compound; space group; case; theory; remark; specific surface energy [J/m^2]
SnGe4Si5(132) surface; I-4; -; r2SCAN meta-GGA; may be polar; 1.32
NaBaSnTaO6(111) surface; P42/mmc; -; r2SCAN meta-GGA; may be polar; 1.40
Sc3O4(023) surface; Cmcm; -; r2SCAN meta-GGA; -; 1.29
Cs2HgRu(CN)6(111) surface; Fm-3m; -; r2SCAN meta-GGA; -; 0.34
Si6O11S2(001) surface; C2; -; r2SCAN meta-GGA; -; 1.28
Y3ZrPt12(114) surface; P4/mmm; -; r2SCAN meta-GGA; -; 1.80
ScHf2Ti6N9(01-18) surface; R-3m; -; r2SCAN meta-GGA; -; 1.96
Mg3ZnTe4(110) surface; P-43m; -; r2SCAN meta-GGA; -; 0.36
YZn12(112) surface; I4/mmm; -; r2SCAN meta-GGA; -; 1.16
RbGa4O(OH)3F8(111) surface; Cm; -; r2SCAN meta-GGA; -; 0.50
Rh2CuGa4(0001) surface; R-3m; -; r2SCAN meta-GGA; -; 1.28
MgZrCo4; F-43m; (311) surface; r2SCAN meta-GGA; -; 2.14